Within vdW-DF-cx, the (112̄0) facet of ZnAgAu₂ in R3̄m, No. 166 (13.1 Å slab) (remark: doubtful: it includes the strain energy of another functional's geometry) is found to have a specific surface energy of 1.54 J m⁻².
Al incorporated on the Ge sublattice (Al_Ge) (4-fold site) in LaLiGe₂ in Pnma, No. 62 (1 in every 16 substituted) was studied in HSE06, where its ΔE_sub equals 0.62 eV.
Within PBEsol+SOC, BaMoF6 in R-3m (remark: doubtful: so small a gap may close between the k-points) is found to have a computed bandgap of 0.05 eV.
Within PBEsol, Na substituting for Bi (site 2 of 2) in rhombohedral BaBiO3 in R-3 (1 in 8) is found to have an electronic DOS in a window of about ±0.4 eV centered on the Fermi energy of 0.111 states/eV per atom.
The (100) facet of Cu₈P in I4/mmm, No. 139 (3.8 Å slab) was studied in PBEsol, where its specific surface energy equals 1.85 J m⁻².
Cd incorporated on the Al sublattice (Cd_Al) in AlIn₃AsSb₃ in P3m1, No. 156 (1 in every 4 substituted) was studied in HSE06, where its electronic DOS in a window of about ±0.4 eV centered on the Fermi energy equals 0.152 states/eV per atom.
Within vdW-DF2, a neutral Mg interstitial in Ti6Rh7Al16 in Fm-3m (29-atom cell, from the pure elements) is found to have a formation energy E_f of -0.10 eV.
The (110) facet of PdNb in P4/mmm, No. 123 (7.9 Å slab) was studied in TASK, where its E_vac − E_F equals 3.87 eV.
The (110) facet of Rh₂NbCa in P4/mmm, No. 123 (11.1 Å slab) was studied in r2SCAN, where its E_vac − E_F equals 3.51 eV.
The (010) facet of ZnBe₂Se₃ in Cc, No. 9 (5.6 Å slab) was studied in HSE06, where its IP equals 6.45 eV.
Na₁₅Rb₂CsAs₆ in P31m, No. 157 was studied in TASK, where its electron effective mass m* equals 0.23 m₀.
A neutral Ir vacancy (site 2 of 2) in Ir2Ni in Pnma (24-atom cell) was studied in PBEsol, where its electronic DOS in a window of about ±0.4 eV centered on the Fermi energy equals 1.375 states/eV per atom.
Within rVV10, a two-dimensional crystal of Ga₂In₄Te₃Se₃ in Cm, No. 8 (layer count 1) is found to have an enthalpy of formation of -0.30 eV per atom.
A neutral vacancy on the S sublattice (V_S) in CdAuRbS₂ in Pcca, No. 54 (relative to the pure elements, supercell of 40 atoms) was studied in r2SCAN, where its formation energy E_f equals 2.18 eV.
The (110) facet of RuWTa₄ in P4/mmm, No. 123 (9.0 Å slab) was studied in PET-OMat-S (machine-learned potential), where its specific surface energy equals 2.57 J m⁻².
PbCo₂La₂Ge₃Si₂ in C2, No. 5 was studied in HSE06, where its electronic DOS in a window of about ±0.4 eV centered on the Fermi energy equals 0.281 states/eV per atom and its mixing energy relative to LaCoGe₂Si and LaCoPb₂Si in the I4mm structure equals 32.26 meV/atom.
Within HSE06, the (100) surface of HfNb2IrO8 in Cmmm (10.2 Å film) (remark: doubtful: it includes the strain energy of another functional's geometry) is found to have a specific surface energy of 1.83 J m⁻².
CsRbH2Br3Cl in C2 was studied in r²SCAN50, where its average volume per atom equals 31.6 Å³ per atom.
Within rMS-RPBEl, Pb substituting for Si (site 3 of 3) in Mg9Si5 in P63/m (1 in 10) is found to have an electronic DOS in a window of about ±0.4 eV centered on the Fermi energy of 0.120 states/eV per atom.
CsCl-type FeSi was studied in PBEsol, where its average volume per atom equals 10.3 Å³ per atom.
Within PBEsol, the (001) facet of FeCr₂ in Fmmm, No. 69 (11.9 Å slab) is found to have an E_vac − E_F of 5.23 eV.
The (110) facet of ZnBa in Pm3̄m, No. 221 (16.9 Å slab) was studied in PBEsol, where its electronic DOS in a window of about ±0.2 eV centered on the Fermi energy equals 0.862 states/eV per atom.
The (112̄0) facet of Sn₄AuNi₂ in R3̄m, No. 166 (10.5 Å slab) was studied in r2SCAN, where its mean nearest-neighbour (NN) spacing equals 2.588 angstrom, its height difference between the highest and lowest nuclei in the film equals 8.807 angstrom and its closest atom–atom distance equals 2.508 angstrom.
Within HISS, the (10-10) surface of WNi2 in P6/mmm (10.5 Å film) is found to have an electronic DOS in a window of about ±0.2 eV centered on the Fermi energy of 0.683 states/eV per atom.
Within r2SCAN, neutral antisite Ir on the vanadium sublattice (Ir_V) (site 2 of 2) in Pt₃Ir₃V₂ in P6̄m2, No. 187 (24-atom simulation cell) is found to have a mean radial displacement of the defect's first coordination shell (positive outward) of 0.022 angstrom and a maximum atomic displacement in the host lattice of 0.040 angstrom.
SnLi₄SiS₆ in P1, No. 1 was studied in PBEsol (remark: doubtful), where its hole effective mass (harmonic mean over directions) equals 1.633 m₀.
Within r2SCAN, the (100) facet of NbTa₂TiC₄ in I4̄m2, No. 119 (6.6 Å slab) is found to have a computed bandgap of 0.00 eV.
Within AM05, In incorporated on the Zn sublattice (In_Zn) in Zn₂AgSr₃Ba₃ in P31m, No. 157 (1 in every 6 substituted) is found to have an electronic DOS in a window of about ±0.4 eV centered on the Fermi energy of 1.084 states/eV per atom.
Within rVV10, ordered AgBr₀.₅Cl₁.₅ in Pm, No. 6 is found to have an electronic DOS in a window of about ±0.2 eV centered on the Fermi energy of 0.759 states/eV per atom, a modulus of rigidity (Hill average) of 8.12 GPa, a Young's modulus (Voigt–Reuss–Hill average) of 22.03 GPa and a Voigt-Reuss-Hill Poisson ratio ν_VRH of 0.356.
The (101) surface of Fe4CoGa in P4/mmm (10.8 Å film) was studied in PBEsol, where its electronic DOS in a window of about ±0.2 eV centered on the Fermi energy equals 0.831 states/eV per atom, its spin polarization around the Fermi energy equals -45.42 % and its maximum site-projected spin moment equals 2.892 μ_B.
Within PET-OMAD-S (machine-learned potential), SnCd₂Ag₄GeS₈ in Pm, No. 6 is found to have a modulus of rigidity (Hill average) of 15.43 GPa, a Young's modulus (Voigt–Reuss–Hill average) of 42.59 GPa, a largest normal-mode wavenumber at the simulation cell's Brillouin-zone center of 366.5 cm^-1, a mixing energy relative to Ag₂CdGeS₄ and Ag₂CdSnS₄ in the Pmn21 structure of 2.058 meV/atom, a Voigt-Reuss-Hill Poisson ratio ν_VRH of 0.380 and a longitudinal sound velocity v_l (polycrystalline) of 4.000 km/s.
Within vdW-DF3-opt2, Hf2Ta2TeS3Se4 in Cm is found to have an electronic DOS in a window of about ±0.4 eV centered on the Fermi energy of 0.403 states/eV per atom.